DFT results

BaLaO2I in I4mm
functional: DFT-PBEsol
GH: 19.13 GPa
E_Hill: 49.18 GPa
C11: 94.39 GPa
C12: 29.69 GPa
C13: 19.90 GPa
C33: 43.88 GPa

ordered Hf1.5Zr0.5Rh in P4mm, point defect Nb(Zr), substitution level 1/4
functional: rMS-RPBEl
remark: doubtful: it includes the strain energy of another functional's geometry
substitutional energy: 0.39 eV